DFT results

At the r²SCAN with hybrid band edges level, the a-Ge₀.₉Sc₀.₁O₁.₄₂N₀.₃₅–4H-SiC interface (remark: a learned potential made the glass; this method failed a lab check: barrier for electrons) shows an electron barrier of -0.193 eV.
According to r²SCAN with HSE06 band edges, a GdSi/Si(100) Schottky contact, with segregated Ga (remark: this method failed its lab check; 4f levels left out) has an electron barrier of 0.44 eV and a hole barrier of 0.68 eV.
At the r²SCAN with HSE06 band edges level, a Mo₃S₄/6H-SiC(0001) Schottky contact (remark: this method failed its lab check) shows an electron barrier of 0.51 eV and a hole barrier of 2.40 eV.
At the r²SCAN with hybrid band edges level, the a-Y₀.₆Ti₀.₄O₁.₇–MoS₂ monolayer interface (remark: a learned potential made the glass; this method failed its lab check) shows an electron barrier of 2.565 eV and a hole barrier of 0.818 eV.
According to r²SCAN with HSE06 band edges, a TiGa₃/AlGaSb₂(110) Schottky contact (remark: this method failed its lab check) has an electron barrier of 0.40 eV and a hole barrier of 0.45 eV.
According to r²SCAN with HSE06 band edges, Re3B on O-terminated diamond(001) (remark: this method failed its lab check) has an electron barrier of 3.31 eV and a hole barrier of 1.99 eV.
At the r²SCAN+rVV10 with HSE06 band edges level, Ag(001) on SrO(001) (rock salt structure) shows an electron barrier of 2.35 eV.
At the r²SCAN with HSE06 band edges level, TaSi2 on Si(111), with segregated La (remark: this method failed its lab check) shows an electron barrier of 0.29 eV and a hole barrier of 0.83 eV.
At the r²SCAN with HSE06 band edges level, a Ca/Si(111) Schottky contact shows an electron barrier of 0.49 eV and a hole barrier of 0.63 eV. In the lab, Ca on Si shows a Schottky barrier for electrons of 0.4 eV (300 K, n-type).
At the r²SCAN+rVV10 with HSE06 band edges level, arsenene monolayer on a Hf(0001) electrode (remark: the sheet didn't stay whole; this method failed a lab check: a barrier's change between two contacts, against spectra) shows an electron barrier of 1.181 eV and a hole barrier of 0.924 eV.
According to r²SCAN with hybrid band edges, the a-Ga₂Ti₂O₇–MoSe₂ monolayer interface (remark: a learned potential made the glass; this method failed its lab check) has an electron barrier of 0.623 eV and a hole barrier of 2.94 eV.
According to HSE06 hybrid DFT, As in place of Si at the interface of NiSi2(111) on Si(111), type A (1.95×10¹⁴ per cm²) (remark: an idealized interface; the same calculation in r2SCAN failed its lab check) has an electron barrier of 0.05 eV and a hole barrier of 1.10 eV.
According to HSE06 hybrid DFT, MoSi₂(110)/Si(111) interface with Te substituted for Si (1.95×10¹⁴ per cm²) (remark: a lone dopant may differ; an idealized interface; the same calculation in r2SCAN failed its lab check) has an electron barrier of 0.32 eV and a hole barrier of 0.83 eV.
At the r²SCAN with HSE06 band edges level, a ZrAs/ZnO(0001) Schottky contact (remark: this method failed its lab check) shows an electron barrier of -0.24 eV and a hole barrier of 2.74 eV.
At the r²SCAN with HSE06 band edges level, a PtTe/GaN(0001̄) Schottky contact (remark: this method failed its lab check) shows an electron barrier of 1.61 eV and a hole barrier of 1.54 eV.
At the r²SCAN+rVV10 with HSE06 band edges level, Fe(110) on CaCO3(10−14) (calcite structure) shows an electron barrier of 3.45 eV.
At the r²SCAN+rVV10 with HSE06 band edges level, hexagonal BN(0001) with a Th(100) overlayer (remark: this method failed a lab check: a barrier's change between two metals on one substrate) shows an electron barrier of 1.26 eV and a hole barrier of 4.26 eV.
According to r²SCAN with HSE06 band edges, a ScZn/InAlAs₂(001) Schottky contact (remark: this method failed its lab check) has an electron barrier of 0.23 eV and a hole barrier of 1.13 eV.
At the r²SCAN with HSE06 band edges level, a Nb₃Rh/O-terminated diamond(111) Schottky contact (remark: this method failed its lab check) shows an electron barrier of 3.48 eV and a hole barrier of 1.81 eV.
According to r²SCAN with HSE06 band edges, a Hf₃Si₂/Si(111) Schottky contact, with segregated Ag (remark: this method failed its lab check) has an electron barrier of 0.48 eV and a hole barrier of 0.64 eV.
According to r²SCAN with HSE06 band edges, ScPd on AlN(10-10) (remark: this method failed its lab check) has an electron barrier of 2.75 eV and a hole barrier of 2.85 eV.
At the r²SCAN with HSE06 band edges level, a PtSi/ZnSe(001) Schottky contact (remark: this method failed a lab check: a barrier's change between two contacts on one III–V crystal; this method failed a lab check: a barrier's change between two nitrides or other such compounds on Si or Ge) shows an electron barrier of 1.15 eV and a hole barrier of 1.14 eV.
At the r²SCAN+rVV10 with HSE06 band edges level, P213 RhSi(100) on Fm-3m MgO(100) (remark: this method failed a lab check: a barrier's change between two metals on one substrate) shows an electron barrier of 3.00 eV and a hole barrier of 3.69 eV.
According to r²SCAN+rVV10 with HSE06 band edges, InGaSb₂(001) [zincblende (100)] with a Pt(100) overlayer (remark: this method failed a lab check: a barrier's change between two metals on one substrate) has an electron barrier of 0.16 eV and a hole barrier of -0.05 eV.